First-principles data

| crystal | symmetry | case | theory | remark | Debye temperature from elastic constants [K] |
|---|---|---|---|---|---|
| V-Mn-Cr-Al compound V₄MnCrAl₂ | No. 115 | 1 + 1 superlattice | PET-OMat-S (machine-learned potential) | - | 430.8 |
| BeCu2SiSe2S2 | Amm2 | 1 + 1 superlattice | PET-MAD-S 1.6 (machine-learned potential) | - | 355.2 |
| SrLiCuO2 | Imma | 1 + 1 superlattice | rigid-ion Morse (force field) | doubtful: it relaxed to a cell whose proportions differ from the given one's by over 8% | 341.3 |
| SrCaIr2 | Pmc21 | - | PET-OMAD-S (machine-learned potential) | - | 195.6 |
| marcasite-type ruthenium dinitride | - | - | r²SCAN | - | 755.9 |
| CuInSSe | No. 25 | 1 + 1 superlattice | PET-MAD-S 1.6 (machine-learned potential) | - | 244.4 |
| calcium gold oxide (Ca₂AuO₃) | No. 12 | - | SevenNet-l3i5 (machine-learned potential) | - | 336.3 |
| CaCu₂Ge₂LaSi₂ | No. 38 | 1 + 1 superlattice | PET-OMat-S (machine-learned potential) | - | 328.3 |
| Ti-Cu-Ni compound Ti₂Cu₅Ni₅ | No. 47 | 1 + 1 superlattice | PBEsol | - | 449.6 |
| ordered VCuAl₀.₅In₀.₅ | No. 99 | 1 + 1 superlattice | PET-OMat-S (machine-learned potential) | - | 398.5 |
| Ti2AgAu | Pmm2 | 1 + 1 superlattice | EAM (force field) | - | 230.9 |
| ordered PdAl₀.₅Ga₀.₅ | No. 123 | 1 + 1 superlattice | HSE06 | - | 306.7 |